DFT results

formula, space group, system, theory, calculated VBM–CBM gap [eV], experimental value
BZrN₂Cl, I4̄m2, -, GLLB-SC, 4.76, -
Mg2SSe, I-42d, -, HISS, 4.45, -
hexalithium uranate, R3̄m, "(101̄1) facet, thickness t = 5.2 Å", hybrid DFT (HSE06), 4.15, -
Mo₃Nb₂Ta, Cmm2, "(100) facet, thickness t = 9.6 Å", DFT (PBEsol), 0.00, -
Ag3Cu4, Cm, "(010) surface, 5.5 Å film", hybrid DFT (HSE06), 0.00, -
aluminium niobate, P2/c, "(001) facet, thickness t = 9.7 Å", TASK, 3.77, -
ZrCu₂Na₂S₄, C2/m, "(001) facet, thickness t = 13.0 Å", DFT (r2SCAN), 0.19, -
SnAuPt₄, P2₁/m, "(001) facet, thickness t = 20.8 Å", hybrid DFT (HSE06), 0.00, -
B1 thorium monocarbide, -, "(001) facet, thickness t = 5.3 Å", hybrid DFT (HSE06), 0.00, "bulk ThC (Fm-3m): band gap = 0 eV (a metal, no gap)"
SnIn₅Au₃, -, "thin (010)-oriented layer, approx. thickness: 14 Å, orientation: {110} (parent cubic basis)", hybrid DFT (HSE06), 0.00, -
Pd₂Sr₃Ge₄, -, "thin (110)-oriented layer, around 8 Å in thickness, indices relative to the ordered structure's axes", hybrid DFT (HSE06), 0.00, -
Al₃PtNb₂, R3̄m, -, AM05, 0.00, -